DFT results

With r²SCAN, we obtain for an O atom (bonded to 1 In, 1 Ga and 1 Zn; to 1 In, 1 Ga and 2 Zn without the defect; 3.81 Å from the defect) at interstitial H (charge -1; as a hydroxyl; nearest metals Zn at 2.3 Å, Ga at 2.4 Å, Zn at 2.6 Å, Ga at 2.7 Å and Zn at 2.7 Å) in am-InGaZnO$_{4}$ (remark: such values missed their lab check; a learned potential made the glass; the structure isn't a minimum in HSE06; it may ionize in a larger cell; metals trap two of the electrons, and in HSE06 such forms are almost never as stable as charge +1; includes a lasting rearrangement of the glass) a quadrupole coupling C_Q of ¹⁷O of 3.36 MHz and a field-gradient asymmetry η of 0.73.
With harmonic transition-state theory on r2SCAN+rVV10//rev-vdW-DF2, we obtain for the reaction CH3C(O)CHC(CH2)O* → CH2C(O)CHC(CH2)O* + H* on Ru(10-15) (remark: the same calculation in rev-vdW-DF2 missed its lab check on barriers) a log10 of the forward rate constant in s⁻¹ (200 °C) of 11.3, a log10 of the forward rate constant in s⁻¹ (300 °C) of 11.5, a log10 of the forward rate constant in s⁻¹ (400 °C) of 11.6 and a log10 of the backward rate constant in s⁻¹ (300 °C, per site at unit coverages) of 4.6.
With transition-state theory on rev-vdW-DF2//r2SCAN+rVV10, we obtain for the reaction O-H* + Hf(OtBu)4 → O-Hf(OtBu)3* + tBuOH (Hf(OtBu)4 = tetrakis(tert-butoxo)hafnium) at a full inhibitor layer of butylphosphonic acid (bound by BuPO3H2 + OH* → PC4H10O3* + H2O; 3.4 per nm²) on a-SiO$_{2}$ (4.1 OH/nm²) (10 Pa gas pressure, 1.45 nm² cell) (remark: not checked against measurements; crowded by its periodic images; from a constrained structure, not a true saddle; one patch of a glass that a learned potential made; other bonds change too; the final products' energy is unknown; the slab has a lower form; with estimated vibrations) a log10 of the net rate per site in s⁻¹, ignoring competing reactions (150 °C) of -85.6, a log10 of the net rate per site in s⁻¹, ignoring competing reactions (250 °C) of -70.9 and a log10 of the net rate per site in s⁻¹, ignoring competing reactions (350 °C) of -60.8.
With r2SCAN+rVV10, we obtain for the reaction H* + H* → H2(g) (recombinative desorption; both atoms leave one Si atom) with both atoms from the first of two neighbouring top atoms that aren't dimerised (SiH-H and SiH-H) on hydrogen-covered silicon (001)-2×1 surface with its in-plane lattice parameter changed by −1.5% (lateral cell area of 2.29 nm²) (remark: this method missed its lab check on barriers; a higher saddle may lie on the way) an activation barrier of 2.13 eV and a reverse barrier (from the adsorbed products) of 0.48 eV.
With harmonic transition-state theory on RPBE//rev-vdW-DF2, we obtain for the decomposition of surface-bound CH$_{3}$N(CH$_{2}$)CH$_{3}$ to surface-bound CH$_{3}$N(CH$_{2}$)CH$_{2}$ and hydrogen adatom on Mo(110) a log10 of the forward rate constant in s⁻¹ (200 °C) of 6.4, a log10 of the forward rate constant in s⁻¹ (300 °C) of 7.5, a log10 of the forward rate constant in s⁻¹ (400 °C) of 8.3 and a log10 of the backward rate constant in s⁻¹ (300 °C, per site at unit coverages) of 3.4.
With r2SCAN molecular dynamics, we obtain for the recoil ejection of F from the surface of fluorinated monoclinic HfO2(001), with 7.6 bridging F per nm² (kick 25° from the outward normal at a random open azimuth to the F atom, which has 2 F-Hf bonds to the surface and is outermost, 1.06 nm² cell at 0 K) (remark: not checked against measurements) an outward kinetic energy left to the F once it has escaped (estimated after a recoil of 10.27 eV) of 0.66 eV and an outward kinetic energy left to the F once it has escaped (estimated after a recoil of 11.66 eV) of 1.84 eV.
Calculations on the reaction PC4H11O3* → PC4H10O2* + HO* at a full inhibitor layer of butylphosphonic acid (bound by BuPO3H2 → PC4H10O3* + ½ H2; 5.4 per nm²) on bare W(110) (1.48 nm² cell) with transition-state theory on rev-vdW-DF2//r2SCAN+rVV10 (remark: r2SCAN+rVV10 missed its lab check on layers' densities and losses; an unconfirmed saddle; other bonds change too; the initial surface has a lower form; with estimated vibrations) yield a Arrhenius activation energy of the forward reaction (250 °C) of 0.57 eV, a log10 of the rate constant of the forward reaction in s⁻¹ (250 °C) of 8.2 and a log10 of the forward rate per site in s⁻¹, ignoring the reverse reaction (250 °C) of 8.2.
Calculations on the reaction Si-O + NH3 → Si-NH2 + H-O of one molecule with one Si-O bond in amorphous MgSiO3 (at one 1.62 Å bond picked as typical, with the attacked Si bonded to 4 O, and the leaving O to 1 Si and 3 Mg at angles of 80°, 128° and 139° to the bond) with r2SCAN+rVV10 (remark: this method missed its lab check on reaction energies; a learned potential made the glass; other bonds change too; the search is unsure in glasses with a metal; includes a settling of the glass itself; counted from a lower form of the glass) yield a free energy of reaction (each gas at 1 bar, 25 °C) of 2.33 eV, a free energy of reaction (each gas at 1 bar, 400 °C) of 3.00 eV and a free energy of reaction (each gas at 1 bar, 900 °C) of 3.85 eV.